trigonal TiPtSe4 in P-3m1, tantalum incorporated on the titanium sublattice (Ta_Ti), 1 in every 4 substituted; rev-vdW-DF2 (remark: doubtful: it includes the strain energy of another functional's geometry); substitutional energy: 1.12 eV
pyrite-type CdS2 in Pa-3, selenium incorporated on the sulfur sublattice (Se_S), 1 in every 16 substituted; LDA (remark: doubtful: it includes the strain energy of another functional's geometry); substitutional energy: 0.36 eV
Pd2Si in P31m, Zn substituting for Si (site 2 of 2), 1 in 9; MACE-MPA-0 (machine-learned potential); substitutional energy: 1.09 eV
orthorhombic MgZnSiO4 in Imma, aluminum incorporated on the silicon sublattice (Al_Si), 1 in every 8 substituted; PBEsol; substitutional energy: 0.63 eV
monoclinic Ge2Si3 in C2/m, boron incorporated on the silicon sublattice (B_Si) (next to 4 Ge), 1 in every 18 substituted; LDA (remark: doubtful); substitutional energy: 0.78 eV
orthorhombic perovskite BTO, sodium incorporated on the barium sublattice (Na_Ba), (001)-oriented, in-plane biaxial strain of +1%, 1 of 6 sites doped; PET-OMAD-S (machine-learned potential); substitutional energy: 3.74 eV
orthorhombic SiGe in Imm2, bismuth incorporated on the germanium sublattice (Bi_Ge), 1 in every 16 substituted; RPBE (remark: doubtful: it includes the strain energy of another functional's geometry); substitutional energy: 1.27 eV
monoclinic Ti3SeS2 in Cm, tin incorporated on the titanium sublattice (Sn_Ti) (next to 3 S and 3 Se), 1 in every 18 substituted; PBEsol; substitutional energy: 4.58 eV
zincblende indium(III) phosphide in F-43m, mercury incorporated on the indium sublattice (Hg_In), 1 in every 16 substituted; LDA (remark: doubtful); substitutional energy: 1.23 eV
orthorhombic Ca5Si3 in Fmmm, tin incorporated on the silicon sublattice (Sn_Si) (8-fold site), 1 in every 12 substituted; PBE (remark: doubtful: it includes the strain energy of another functional's geometry); substitutional energy: -0.78 eV
tetragonal NaLiAsPN4 in I-4, oxygen incorporated on the nitrogen sublattice (O_N), 1 in every 16 substituted; MACE-MPA-0 (machine-learned potential); substitutional energy: -2.44 eV
rhombohedral Ga2AsSb in R3m, tin incorporated on the antimony sublattice (Sn_Sb) (site 2 of 2), 1 in every 8 substituted; PET-OMat-S (machine-learned potential); substitutional energy: 0.56 eV